Simulation summary

- As2 Be1 Si4 in #141: r²SCAN ΔE$_{f}$ -0.2 eV/atom
- F4 Mo1 Sr1 in #140: r2SCAN+U ΔE$_{f}$ -3.3 eV/atom
- RbCaAlF6 in F-43m: r²SCAN ΔE$_{f}$ -3.8 eV/atom
- hafnium oxydifluoride (HfOF$_{2}$) in #98: r2SCAN+rVV10 ΔE$_{f}$ -3.9 eV/atom
- Mn3Ti3O8 in P43212: r2SCAN+U ΔE$_{f}$ -2.7 eV/atom
- Na1 Pd2 Te3 in #164: r²SCAN ΔE$_{f}$ -0.5 eV/atom
- Cd1 Ni2 O4 in #141: r²SCAN ΔE$_{f}$ -1.1 eV/atom
- Co1 Mn1 Te3 Zn1 in #44: r²SCAN ΔE$_{f}$ -0.4 eV/atom
- Ge2Sb2Te4Se in P-3m1: r2SCAN+D4 ΔE$_{f}$ -0.1 eV/atom
- Na3AlTi2O6 in C2/m: r²SCAN ΔE$_{f}$ -2.7 eV/atom
- Be1 Ge1 Na2 O4 in #7: PBE ΔE$_{f}$ -2.0 eV/atom
- TiAs2 in P4/nmm: r²SCAN ΔE$_{f}$ -0.6 eV/atom